Co(CO)₃(NO) adsorbed on Ir(111)-(2×2)-O with 0.25 ML O in fcc hollows (0.98 intact molecules per nm²) was studied in rev-vdW-DF2 (remark: not checked against measurements; partly dissociated, with a bond stretched by over 18%; at best metastable, as a reacted form is lower in r2SCAN+rVV10), where its adsorption energy (negative if bound) equals -1.70 eV.

single Cu atom on freestanding pristine monolayer MoTe₂ in the 1H phase was studied in rev-vdW-DF2 on r²SCAN+rVV10 geometries (remark: the same calculation in r2SCAN+rVV10 missed its lab check), where its maximum binding energy over all sites, relative to the free atom (positive = bound) equals 1.58 eV and its transition-state energy relative to the isolated atom, for passage through the sheet equals -0.64 eV.

Within r²SCAN+rVV10, a Ruddlesden-Popper Sr₂TiO₄ supercell (4 f.u.) in which Ba replaces 1 of the Sr atoms (SG P4mm, σij = 0) (remark: not checked against measurements) is found to have an average Sr bond length of 2.672 Å, a d_min of Sr bonds of 2.461 Å, an effective coordination number of Sr of 8.7, a maximum Sr displacement from the ideal position of 0.05 Å, an average Ba bond length of 2.722 Å and a d_min of Ba bonds of 2.541 Å.

W substituting for Ga in wurtzite gallium mononitride was studied in r²SCAN with HSE06 band edges (remark: spin-orbit coupling matters here, and is left out; less sure for a partly filled d or f shell; the host's gap may be too narrow), where its ε(+/2+) − Ev equals 1.93 eV and its Ec − ε(+/2+) equals 1.28 eV.

A Ga atom (bonded to 1 H at 1.83 Å and 4 N at 1.99 to 2.02 Å; bonded to the added H; 1.6 Å into the Al0.25Ga0.75N from the interface at the Ga face (0001) of GaN) at interstitial H (charge -1; 2.3 Å into the Al0.25Ga0.75N from the interface at the Ga face (0001) of GaN) in a stack of Al₀.₂₅Ga₀.₇₅N coherently grown on (0001)-oriented GaN was studied in HSE06 ΔSCF (remark: atoms' shifts narrowly missed their lab check; one small model of the interface; the alloy is an ordered stand-in; includes this model's interface dipole), where its Ga 2p core-level shift relative to the mean binding energy inside defect-free GaN equals -0.60 eV.

Within PBEsol, In migration by the interstitial mechanism in monoclinic HfO2 (P21/c) (path: the lowest for long-range travel within one plane, charge +1) (remark: a rival form or path lies close; not checked against measurements) is found to have a lowest principal component of the activation elastic dipole tensor, transition state minus the orientation average of the ground state (positive if the crystal expands) of -1.6 eV, a ΔP2 (ΔP1 ≤ ΔP2 ≤ ΔP3), principal values of the saddle-point elastic dipole minus the orientation-averaged ground-state dipole, positive = expansive of 10.0 eV and a maximum eigenvalue of the elastic dipole difference P_saddle − ⟨Pgs⟩, with ⟨ ⟩ the average over orientations (positive = expansive) of 12.0 eV.

the aqueous cleavage of the B-O bond of BF2-OSi(OH)3 (a cluster model of borosilicate glass) by OH⁻ (3 further explicit waters, etchant at 1 mol/L, associative path) was studied in LC-ωPBE-D3(BJ)/SMD//B3LYP-D4 (remark: this method missed its lab check), where its reactant-complex free energy at 25 °C, referenced to the free reactants equals -18.8 kJ/mol, its G(adduct intermediate) − G(separated reactants) at 25 °C equals -111.5 kJ/mol and its relative Gibbs energy of the post-reaction complex (25 °C, separated reactants as zero) equals -109.0 kJ/mol.

Within harmonic transition-state theory on r²SCAN+rVV10//rev-vdW-DF2, the reaction CFCOH* → CFCO* + H* on Ru(0001) (remark: the same calculation in rev-vdW-DF2 missed its lab check on barriers) is found to have a lg(k_fwd/s⁻¹) at 200 °C of 3.4, a lg(k_fwd/s⁻¹) at 300 °C of 5.1, a lg(k_fwd/s⁻¹) at 400 °C of 6.3, a log10 of the backward rate constant in site⁻¹ s⁻¹ at 300 °C and unit coverages of 0.7 and a log10 of the probability of reaction per surface impingement from the gas at 300 °C of 0.0.

Within transition-state theory on PBEsol with r²SCAN+rVV10's prefactor, the Ru monomer on a monolayer of Zn strained pseudomorphically to Cu(111) (remark: not checked against measurements; the adatom is metastable, as it's lower once it enters or rearranges the surface; functionals disagree on its spin; the added element's arrangement is assumed) is found to have a hop frequency per pathway in the easiest direction at 25 °C of 2.6e+06 s⁻¹, a hop frequency per pathway in the easiest direction at 100 °C of 4.4e+07 s⁻¹, a hop frequency per pathway in the easiest direction at 250 °C of 1.1e+09 s⁻¹ and a hop frequency per pathway in the easiest direction at 400 °C of 6.5e+09 s⁻¹.

SnO₂ (P42/mnm) heavily doped with Ti to 1.1×10²¹ cm⁻³ (4.17% substitution of Sn) (regularly spaced neutral dopants, constrained to the pristine r2SCAN cell, no SO coupling) was studied in r²SCAN (remark: not checked against measurements), where its impurity scattering potential for electrons (rms matrix element times cell volume) at q = 0.65 Å⁻¹ and 1.50 eV from the conduction band edge equals 84 eV Å³.

Within harmonic transition-state theory on RPBE//rev-vdW-DF2, the reaction W(N(CH3)2)2* + O* → W(CH3NCH2)(N(CH3)2)* + OH* on W(110) is found to have a common logarithm of the rate constant of the forward reaction in s⁻¹ per site, at 200 °C and unit coverages of -6.2, a common logarithm of the rate constant of the forward reaction in s⁻¹ per site, at 300 °C and unit coverages of -2.9, a common logarithm of the rate constant of the forward reaction in s⁻¹ per site, at 400 °C and unit coverages of -0.6 and a log10 of the backward rate constant in site⁻¹ s⁻¹ at 300 °C and unit coverages of 3.5.

Within ωB97M-V//ωB97X-D3(BJ), gaseous TiClI⁺ (cation of: chloroiodotitanium) is found to have a multiplicity of the electronic ground state of 2.

Within HSE06-D3(BJ)//r²SCAN+rVV10, the reaction SiH2Cl2(g) → SiH2Cl* + Cl* (dissociative adsorption; the two halves go to facing atoms of two dimer rows) at whichever two nearby dimer atoms give the lowest path (bare Si and bare Si) on clean Si(001)-2×1, strained by +3.0% in its plane (2.51 nm² cell) (remark: r2SCAN+rVV10 missed its lab check on barriers; a bare dimer is flat rather than buckled in some state; a barrierless path may exist; its electronic state is in doubt; on this stretched face a flat dimer may be lower; the surface has already gained unpaired spins) is found to have an activation barrier relative to the adsorbed state of 0.04 eV and an effective energy barrier (largest climb from any state to any later state on the path) of 0.04 eV.

An O atom (bonded to 3 In and 1 Zn; to 3 In without the defect; 2.53 Å from the defect) at interstitial H (charge -1; as H on metal; nearest metals In at 2.0 Å, In at 2.1 Å, In at 2.3 Å, Zn at 2.8 Å and Ga at 3.4 Å) in amorphous mixed oxide of indium, gallium and zinc in the atomic proportions 5:1:3 was studied in LAK on r²SCAN geometries (remark: such values missed their lab check; a learned potential made the glass; usually not the lowest form at this charge; the sign means little, as η is near 1), where its ¹⁷O quadrupolar coupling constant C_Q equals 3.13 MHz.

H2 adsorbed on a full inhibitor layer of acetic acid (bound by AcOH → C2H3O* + O* + ½ H2; 3.9 per nm²) on bare Mo(110) (1.54 nm² cell) was studied in r²SCAN+rVV10, where its dipole moment change per cell upon adsorption (positive end outward = positive) equals 0.00 e Å, its ΔΦ equals 0.00 eV, its zero-point energy (ZPE) contribution to the adsorption energy equals 0.05 eV and its harmonic entropy change of adsorption, ΔS_ads(250 °C, 1 bar) equals -66 J/(mol K).

the gas-phase protolysis Pt(MeCp)(CH3)3 + HI → Pt(MeCp)(CH3)2I + CH4 was studied in ωB97X-D3(BJ), where its entropy of the singlet transition state for step 1 of 2 relative to the separated reactants at 298 K and 1 bar equals -173.0 J/(mol K) and its ZPE(TS) − ΣZPE(separated reactants) for step 1 of 2 on the singlet path equals 5.5 kJ/mol.